Compound, Symmetry, Case, Theory, Result
Ni2Pd2CoFe5, No. 123, (001) plane strained biaxially by +2%, HISS, density of states within about 0.2 eV of the Fermi level 0.290 states/eV per atom; spin polarisation near the Fermi level -34.36 %; largest spin moment on one atom 3.506 μB
Bi4CuAu4, No. 121, at 4 GPa, vdW-DF3-opt1, density of states within about 0.2 eV of the Fermi level 0.455 states/eV per atom
FeWV6, No. 38, "(001) biaxial strain, ε_∥ = +1%, ε_⊥ = 0", HSE06, "density of states within about 0.2 eV of the Fermi level 0.718 states/eV per atom; energy relative to the unstrained cell 3.856 meV/atom; mean in-plane stress, positive in tension 4.617 GPa"
Nb2Ti, No. 63, (100) plane strained biaxially by +2%, HSE06, "density of states within about 0.2 eV of the Fermi level 1.037 states/eV per atom; energy relative to the unstrained cell 8.748 meV/atom; mean in-plane stress, positive in tension 3.803 GPa"